First-principles data

With GGA-PBE, we obtain for a 2D slab of SbNbC<sub>2</sub> (remark: doubtful) an EA of 5.15 eV.
With GGA-PBEsol, we obtain for Ti<sub>3</sub>Al<sub>5</sub> in Pmmm, No. 47 (uniaxial strain ∥ [100]: -2%) a unit-cell parameter a of 3.810 Å, a lattice parameter b of 4.029 Å, a c of 8.107 Å, a ρ of 3.717 g/cm³, an average nearest-neighbor distance of 2.729 Å and a minimum first-shell distance around Al of 2.695 Å.
With SevenNet-l3i5+D3(BJ) (machine-learned potential), we obtain for HfSi<sub>5</sub>N<sub>8</sub> in R-3m, No. 166 a bulk modulus of 301 GPa.
With HSE, we obtain for ScInSnSiO<sub>7</sub> in P1, No. 1 a computed bandgap energy of 4.59 eV.
With PET-OMat-S (machine-learned potential), we obtain for PdPtGeSi in Pm an average volume per atom of 16.0 Å^3/atom.
With GGA-PBE, we obtain for LiAgF<sub>2</sub> in I-42d, No. 122 a unit-cell parameter a of 5.174 Å, a ρ of 4.552 g/cm³, an average nearest-neighbor distance of 2.004 Å and a minimum distance from Ag to any other atom of 2.384 Å.
Calculations on TiTaMo2 in P4/mmm with GGA-PBE yield a mean ρ<sub>0</sub> × λ over crystal directions of 5.017 10⁻¹⁶ Ω m², an in-plane ρλ product of 4.958 10⁻¹⁶ Ω m², a product of resistivity and electron mean free path along the c direction of 5.140 10⁻¹⁶ Ω m², a Voigt-Reuss-Hill Poisson ratio ν<sub>VRH</sub> of 0.417, a speed of sound (longitudinal, polycrystalline) of 4.770 km s⁻¹ and a polycrystalline shear wave velocity of 1.804 km s⁻¹.
With GGA-PBE, we obtain for HfTiN2 in Pmmn (+0.75% biaxial strain in the (001) plane) an average volume per atom of 10.8 Å^3/atom.
Calculations on a sheet of MoReS2Se2 (+0.75% biaxial strain in its plane) with PET-MAD-S 1.6 (machine-learned potential) yield a strain energy of 1.201 meV atom⁻¹ and a mean in-plane stress (σ<sub>xx</sub> + σ<sub>yy</sub>)/2 (negative in compression) of 0.834 N/m.
Calculations on MnSe in R-3m, No. 166 with PBE0 yield a computed bandgap energy of 3.22 eV. As measured, MnSe (NaCl type, Fm-3m) has a band gap of 2.5 eV.
Calculations on Hf<sub>3</sub>ScTi<sub>4</sub>Si<sub>8</sub> in Pm, No. 6 ((001)-plane biaxial strain: +2.4%) with GGA-PBE yield a computed bandgap energy of 0.00 eV.
Calculations on cubic SnP (uniaxial strain ∥ [001]: -4.5%) with vdW-DF2 (remark: doubtful) yield a strain energy of 17.72 meV atom⁻¹.